Calculated properties

When an adlayer of Cp on Al-terminated γ-TiAl(110) (surface cell area 1.37 nm²) is calculated with optB88-vdW//rev-vdW-DF2 (remark: not checked against measurements; the surface itself rearranges), the average formation energy per adsorbed species at 5.1 per square nanometre, relative to CH4 and H2 in the gas phase is 5.80 eV.
We ran HSE06 ΔSCF on r²SCAN+rVV10 geometries on a C atom (bonded to 3 H and Si; one of 6 alike) of intact adsorbed SiMe3(NHSiMe3) on hydroxylated monoclinic ZrO2(-111) surface (4.5 bridging OH/nm²) (adsorbate coverage of 0.75 per nm²) (remark: not checked against measurements; a bond of the surface opens) and found that its core-level C 1s binding-energy shift (relative to C bonded to 3 H and Si in gaseous SiMe3(NHSiMe3)) is -0.39 eV.
We ran GGA-PBEsol on randomly placed interstitial O atoms in IrSi [Pnma] (12.0 per 100 lattice sites) (remark: a cell changed shape, which a film might not allow) and found that its minimum O–O nearest-neighbor distance is 2.95 Å, its closest O···Ir contact is 2.06 Å, its closest O···Si contact is 1.65 Å, its minimum Ir–Ir nearest-neighbor distance is 2.62 Å, its closest Ir···Si contact is 2.23 Å and its minimum Si–Si nearest-neighbor distance is 2.44 Å.
When the reaction Ru(acac)2(CO)2 → C12H13O6Ru* + H* (by C-H scission; Ru(acac)2(CO)2 = bis(acetylacetonato)dicarbonylruthenium) on W(110) (clean surface) (10 Pa gas pressure, 1.48 nm² cell) is calculated with transition-state theory on rev-vdW-DF2//r²SCAN+rVV10 (remark: this method missed its lab check on sticking probabilities; a lower path may exist), the log kb (base 10, backward reaction, s⁻¹) at 250 °C is 4.6 and the log10 of the reactive sticking coefficient at 250 °C is 0.0.
When Hf in an interstitial position in cubic diamond (carbon) (at the lowest point of the migration energy curve) is calculated with r²SCAN (remark: a rival form or path lies close; this method missed its lab check), the lowest principal value of the force dipole tensor at defect charge q = 0 (positive when it dilates the crystal) is 30.6 eV, the P2 (q = 0), elastic dipole tensor eigenvalue with P1 ≤ P2 ≤ P3 (positive for expansion) is 86.4 eV and the highest principal component of the elastic dipole tensor, P_max (charge state 0, positive for expansion of the host) is 109.2 eV.
We ran rev-vdW-DF2 on B in place of one Rh atom 0.5 Å below the Si-terminated MnP-type RhSi(011) surface (axes b < a < c, B relaxes off the site) (remark: this method missed its lab check on pure metals) and found that its E_form(B_Rh) with respect to BH3(g) − 3/2 H2(g) and solid Rh is 1.82 eV and its energy change on moving the impurity to this site from an equivalent site 3.3 Å below the surface is -0.55 eV.
We ran transition-state theory on optB88-vdW//r²SCAN+rVV10 on H2 adsorbed on methyl-terminated amorphous SiO2 (model SiOCH, 2.8 Si-CH3 nm⁻² and 1.4 OH nm⁻²) with MoCl5 chemisorbed via O-H* + MoCl5 → O-MoCl4* + HCl (10 Pa gas pressure, 1.45 nm² cell) (remark: not checked against measurements; one patch of a glass that a learned potential made; the reference surface relaxed to a lower form; the slab may have a lower form) and found that its log10 of the equilibrium fractional coverage by the intact molecule at 250 °C, ignoring reactions is -7.0.
We ran optB88-vdW//r²SCAN+rVV10 on the reaction H2 → H* + H* (on the surface's metal atoms) on bare TiN(100) slab (1.16 nm² supercell) (remark: r2SCAN+rVV10 missed its lab check on barriers) and found that its ETS − EIS, with the adsorbed state as initial state (IS) is 1.26 eV and its transition-state level, with the zero of energy at the separated reactants is 1.13 eV.
We ran r²SCAN+rVV10 on Mo6 cluster on Ag(111) (lowest total energy among the structures sampled, no cluster-surface reaction) (remark: this method missed its lab check; rests on an intact structure that is metastable against reacting with the surface; the program warned about an electronic state) and found that its dissociation energy for loss of one atom as an isolated adatom is 2.34 eV.
We ran r²SCAN+rVV10 on the GaSe/Ga2Se3 heterobilayer with polar α-In2Se3-type Ga2Se3 (cells: 1×1 on 1×1, strained to fit: polar layer, polar-layer dipole: away from GaSe, contact side: sixfold (CN = 6)) (remark: not checked against measurements) and found that its interlayer binding energy is 15.95 meV/Å^2, its interlayer spacing d (between the facing atomic planes) is 3.250 Å, its out-of-plane electrostatic potential difference Δφ, vacuum above minus below is -1.239 V and its electron transfer to GaSe from the polar layer is -1.34 ×10¹² cm⁻².
When AlMe3 adsorbed on bare cubic TaN(100), distorted (adsorbed without dissociation, 0.65/nm²) is calculated with vdW-DF2 (remark: the same calculation in r2SCAN+rVV10 missed its lab check; the clean slab has a lower form in this method; the thin slab distorts; counts from the monomer, though the vapour can be largely dimers; the surface is metastable, as it has a lower form), the adsorption energy (negative if bound) is -1.28 eV.
When C2H4(a) → 2 CH2(a) over Cu(111) is calculated with rev-vdW-DF2 (remark: the saddle has no imaginary mode on a rigid slab), the d(C–C) at the saddle point for the bond being cleaved is 2.50 Å, the net Bader charge of the adsorbate at the transition state is -0.74 e and the ZPVE correction to the forward barrier height is -0.18 eV.
We ran HSE on La-Nb co-doped m-HfO2 (P21/c), 12.5 cat% La and 12.5 cat% Nb (0 GPa, Hf24La4Nb4O64 quasirandom supercell, single configuration) (remark: not checked against measurements) and found that its shortest cell edge in the pseudocubic setting is 5.192 Å, its middle pseudocubic lattice parameter is 5.217 Å and its longest edge of the pseudocubic cell is 5.401 Å.
When gaseous GaH2(SiMe3)⁺ (doublet, cation of: dihydrido(trimethylsilyl)gallium) is calculated with ωB97X-D3(BJ), the stockholder (Hirshfeld) charge on Ga is 0.56 e, the net Hirshfeld charge on each monatomic H ligand of the central Ga is -0.05 e, the Hirshfeld charge on the trimethylsilyl ligand is 0.53 e, the unpaired spin population on gallium from Hirshfeld analysis is 0.35, the Hirshfeld spin population of each monatomic H ligand on the central Ga is 0.06 and the Hirshfeld spin population on the trimethylsilyl ligand is 0.52.
We ran ωB97M-V//r²SCAN+rVV10 on the reaction [C6H5N]H* + Hf(NMe2)4 → [C6H5N]Hf(NMe2)3* + HNMe2 (Hf(NMe2)4 = tetrakis(dimethylamido)hafnium) at a full inhibitor layer of aniline (bound by aniline + OH* → C6H6N* + H2O; 4.2 per nm²) on amorphous HfO2 with 6.7 OH/nm² (1.19 nm² supercell) (remark: not checked against measurements; a higher saddle may lie on the way; an unconfirmed saddle; one patch of a glass that a learned potential made) and found that its transition-state level, with the zero of energy at the separated reactants is 0.94 eV and its ETS − EIS, with the adsorbed state as initial state (IS) is 1.77 eV.
We ran DFT-LDA on wurtzite Al0.67Sc0.33N alloyed with Ca and Si at 2.08% and 2.08% of the cation sites, respectively (zero stress, one Al30Sc16SiCaN48 special quasirandom structure (SQS), single-domain) (remark: the same calculation in r2SCAN+rVV10 missed its lab check) and found that its piezoelectric coefficient d33 is 31.9 pm/V, its piezoelectric coefficient d31 is -11.5 pm/V, its piezoelectric coefficient d15 is -2.9 pm/V and its clamped-film piezoelectric coefficient d33,f along c is 14.90 pm/V.